First-principles data

Task: estimate the HSE06-D3(BJ)//r²SCAN+rVV10 result for the reaction O-AlMe(OiPr)* + N2O → O-Al(OMe)(OiPr)* + N2 (oxidant's insertion; following O-H* + AlMe2(OiPr) → O-AlMe(OiPr)* + CH4; the grafted Al is bonded to one O and one OH of the surface) on α-cristobalite SiO₂(101) at a hydroxyl coverage of 4.9 nm⁻² (one OH per silanol Si) (1.63 nm² supercell) (remark: not checked against measurements).
Answer: Ea (from the adsorbed state) 2.07 eV, ΔETS (vs. separated reactants) 1.79 eV, Ea,rev (from adsorbed products) 5.13 eV and overall Ea (max. rise from any state to a later state, incl. desorption) 2.07 eV